formula, symmetry, case, functional, remark, result
GeSc₂Te₄ (100), I-4m2, 14.6 Å film, HSEsol, -, E_vac − E_VBM 5.15 eV
Ru₃Sc₄Si, P4/mmm, "neutral oxygen in an interstitial position, 32-atom cell", r2SCAN meta-GGA, -, DOS near EF (about ±0.4 eV) 0.458 states/eV per atom
GaZnMn₄C₂, P-6m2, -, DFT (PBEsol), -, net spin moment 0.90 μ_B/atom
BiLi₃O₄, I-43m, -, MACE-MPA-0 (machine-learned potential), -, enthalpy of formation -1.65 eV atom⁻¹
InCuPd₂, I4/mmm, -, DFT (PBEsol), -, DOS near EF (about ±0.2 eV) 0.247 states/eV per atom; ⟨vF⟩ 10.20 10⁵ m/s; modulus of rigidity (Hill average) 53.27 GPa; Hill-averaged Young's modulus 144.2 GPa; single-crystal elastic constant C11 210.1 GPa; single-crystal elastic constant C12 130.8 GPa
AgAu3Ga4O8, R-3m, -, HSE06 hybrid DFT, -, calculated energy gap 1.27 eV
AlNiHf₄, I422, "substitutional gallium on the aluminum site, 1 in 4", r2SCAN meta-GGA, -, energy of substitution -0.53 eV
Bi₂SrBa₂, P-3m1, -, r2SCAN meta-GGA, -, polycrystalline transverse sound velocity 1.380 km s⁻¹; Debye temperature (elastic) 129.0 K
AuLaBaTe₃, P2₁/m, "neutral antisite barium on the lanthanum sublattice, 24-atom cell, from the pure elements", PBEsol+D3, doubtful: it includes the strain energy of another functional's geometry, formation energy 0.76 eV
A15 AlMo₃, Pm-3n, -, OFR2, -, DOS near EF (about ±0.4 eV) 0.458 states/eV per atom
LaSe₂ (100), Immm, 8.6 Å film, r2SCAN meta-GGA, -, EA 3.94 eV
NbHfVC₃ (11-20), P3m1, 9.4 Å film, r2SCAN+rVV10+SOC, -, DOS near EF (about ±0.2 eV) 0.422 states/eV per atom